- wurtzite cadmium(II) selenide (space group P63mc, No. 186), In-on-Cd substitution (In_{Cd}): r2SCAN+rVV10 distance from the In atom to its nearest neighbour, Se (charge +1) 2.59 Å, displacement of the In atom from the lattice site (charge +1) 0.01 Å
- gaseous MoCp(OMe)2⁻, anion of: (cyclopentadienyl)dimethoxomolybdenum: ωB97M-V//ωB97X-D3(BJ) ground-state spin multiplicity 3